Computed values

Zn4Au5Hf(110) (space group #123), 4.4 Å slab by HSE06 -> theoretical energy band gap 0.00 eV
FeScSi, (100)-oriented slab, about 10 Å thick, orientation given in the ordered crystal's axes, with nickel in place of the outermost iron by PBEsol -> average nearest-neighbor distance ⟨d_NN⟩ 2.409 Å, thickness between the outermost atoms 7.702 Å, distance from a substituted site to the nearest host atom in the film 2.273 Å
W2CoRuCu3Ni (space group C2/m) by r2SCAN -> magnetic moment 0.35 μB per atom
BiCuTlCl6(100) (space group #5), 3.5 Å slab by GAM -> maximum site-projected spin moment 0.440 μB
Bi2PtSr6(10-10) (space group #189), 7.6 Å slab by r2SCAN -> average nearest-neighbor distance ⟨d_NN⟩ 3.260 Å, distance between the top and bottom atomic planes of the slab 6.678 Å, minimum nearest-neighbour distance 3.231 Å
ZrScN2 (space group #123) by r2SCAN+SOC -> V/N 11.7 Å³ per atom
calcium iodide (CaI2) (space group #166), nanosheet, 2L by r2SCAN+D3(BJ) -> ionization potential (IP) 7.01 eV
Ni3Ti-type Pt3Ti, point defect Au_Pt (site 1 of 2), 8.33% Au substitution by LDA -> DOS near E_F (about ±0.4 eV) 0.654 states/eV per atom
TlCO2H, (001) film, about 9 Å thick, with S for the outermost O by HISS -> theoretical energy band gap 3.49 eV
LaNbO4 (space group I41/a), Rh substituting for Nb, 1 in 8 by vdW-DF3-opt2 (remark: doubtful: it includes the strain energy of another functional's geometry) -> substitutional energy 9.47 eV
Rb2Ag4S3 (space group C2/m), Se substituting for S (site 2 of 3), 1 in 12 by HSE06 -> theoretical largest E_g near the Fermi energy 0.999 eV, theoretical energy of the lowest unoccupied state relative to the highest occupied state 0.999 eV
Ni4PdCo3 (space group #160), point defect Cu_Ni (site 2 of 4), 25% Cu substitution by PBEsol -> a-axis length 2.517 Å, c 48.76 Å, ⟨d_NN⟩ (dopant site, 12-fold coordination) 2.507 Å, volumetric strain based on volume per atom 0.972 %
In2NAs (space group Pmc21), (110) surface, 6.7 Å film by r2SCAN+SOC (remark: doubtful: it includes the strain energy of another functional's geometry) -> surface energy γ 0.57 J/m2
Ti2C (space group Pnma), (100) surface, 5.0 Å film by r2SCAN -> theoretical energy band gap 0.00 eV
Ge3SeTe2(11-20) (space group #156), 8.2 Å slab by HSE06 -> theoretical lowest direct bandgap 1.428 eV
Cs2MnF5 (space group P4/mmm) by PBEsol+U (remark: not the ground state) -> maximum site-projected spin moment 3.475 μB
Cu4PdEr (space group #216), point defect Pt_Pd, 1 out of 4 by PBEsol (remark: doubtful: the cells may be in different spin or electronic states, so their differences needn't come from the stated change) -> DOS near E_F (about ±0.4 eV) 1.105 states/eV per atom, spin polarization near the Fermi level -58.67 %, cell spin magnetic moment 10.64 μB, maximum site-projected spin moment 2.639 μB
L21 AlCu2Ti, point defect Au_Al, 1 out of 8 by SevenNet-0 (machine-learned potential) -> substitutional energy 0.22 eV
ZrMg3 (space group #123), neutral point defect V_Mg (next to 12 Mg), periodic cell with 48 atoms by LDA -> DOS near E_F (about ±0.4 eV) 0.680 states/eV per atom
Sn2RbCl5 (space group #140), point defect Ga_Sn, 12.5% Ga substitution by LDA+SOC -> cell spin magnetic moment 1.004 μB, maximum site-projected spin moment 0.359 μB, largest magnitude of the atomic orbital moment μ_L 0.001 μB
Al6NiRh3(11-20) (space group #156), 4.1 Å slab by r2SCAN -> E_vac − E_F 4.63 eV
InCuPd2Sc4(10-10) (space group #166), 4.1 Å slab by HSE12 -> theoretical energy band gap 0.00 eV
Au4Mg6Ba (space group #187) by vdW-DF3-opt1 -> theoretical energy band gap 0.00 eV
Ga3V5(100) (space group #119), 9.1 Å slab by HSE06 -> E_vac − E_F 4.49 eV